Within DFT (PBEsol), Si in Fd-3m (in tension along [221], other stresses relaxed) (remark: the same calculation in r2SCAN missed its lab check) is found to have an ideal tensile strength (first peak of the true stress) of 18.7 GPa.